{"compound": "BaPbF6", "space_group": "R-3", "system": "+4.5% [1-100]/[0001] shear strain", "method": "r2SCAN meta-GGA", "average nearest-neighbour interatomic distance [Å]": 2.167, "shortest Ba–neighbor distance in the first coordination shell [Å]": 2.792, "distance from Ba to its farthest first-shell neighbor [Å]": 2.948}
{"compound": "AlBN2", "space_group": "Pm", "method": "TASK", "calculated band gap E_g [eV]": 2.42}
{"compound": "MgGa2Se3Te", "space_group": "P1", "method": "SCAN+rVV10", "calculated band gap E_g [eV]": 2.07}
{"compound": "La2Ag3In", "space_group": "Cm", "method": "HSE06 hybrid DFT", "calculated band gap E_g [eV]": 0.00}